r2SCAN meta-GGA gives ordered CoAs$_{0.25}$Sb$_{0.75}$ in Pmm2, orthorhombic a DOS within ~0.4 eV of E$_{F}$ of 0.657 states/eV per atom.
HSEsol gives a neutral Cu vacancy defect in Ti$_{4}$Rh$_{5}$Cu in P4/mmm, tetragonal (40 atoms/cell) a DOS within ~0.4 eV of E$_{F}$ of 0.575 states/eV per atom.
HSE06 hybrid DFT gives Pt-site Zn in LaPtAl in Pnma, orthorhombic (1 in every 8 substituted) a DOS within ~0.4 eV of E$_{F}$ of 0.471 states/eV per atom.
DFT (PBEsol) gives a neutral Rh antisite on the Pt site in RhPtAl$_{2}$ in Cmmm, orthorhombic (32 atoms/cell) a DOS within ~0.4 eV of E$_{F}$ of 0.305 states/eV per atom.